Simulation summary

With DFT (r2SCAN), we obtain for Ta3Mo3Al2C4 (No. 164) a lattice constant a of 3.074 Å, a lattice constant c of 18.78 Å, a density of 10.07 g/cm³ and a mean distance to the nearest neighbour of 2.258 Å. With DFT (r2SCAN), we obtain for RbKAuP (No. 40) a lattice constant a of 6.327 Å, a lattice constant b of 7.495 Å, a lattice constant c of 10.04 Å, a density of 4.920 g/cm³ and a mean distance to the nearest neighbour of 2.890 Å. Calculations on AuAg (No. 12) with DFT (PBEsol) (remark: doubtful) yield a lattice constant a of 4.040 Å, a lattice constant b of 4.028 Å and a density of 15.09 g/cm³. With DFT (r2SCAN), we obtain for Rb2Na2SeTe (No. 99) a lattice constant a of 5.025 Å, a lattice constant c of 8.139 Å, a density of 3.421 g/cm³, a mean distance to the nearest neighbour of 3.204 Å and a mean distance from Rb to its 9 nearest neighbours of 3.739 Å. With DFT (r2SCAN), we obtain for AgSbS (No. 12) (under 4.5 GPa pressure) a lattice constant a of 7.097 Å, a lattice constant b of 4.354 Å, a lattice constant c of 8.540 Å, a density of 6.588 g/cm³, a mean distance to the nearest neighbour of 2.489 Å and a shortest distance from Sb to its first shell of neighbours of 2.489 Å. Calculations on magnesium molybdate (No. 14) with hybrid DFT (HSE06) yield a lattice constant a of 6.034 Å, a lattice constant b of 10.28 Å, a lattice constant c of 11.89 Å, a density of 1.924 g/cm³, a mean distance to the nearest neighbour of 1.779 Å and a β of the conventional cell of 120.4 °. Calculations on In6GaAs3Sb4 (No. 8) with DFT (r2SCAN) yield a lattice constant a of 19.40 Å, a lattice constant b of 4.461 Å, a lattice constant c of 10.89 Å, a density of 5.579 g/cm³, a mean distance to the nearest neighbour of 2.674 Å and a β of the conventional cell of 111.8 °. Calculations on K2TeI4 (No. 139) with DFT (r2SCAN) yield a lattice constant a of 8.347 Å, a lattice constant c of 9.063 Å, a density of 3.752 g/cm³ and a mean distance to the nearest neighbour of 3.193 Å.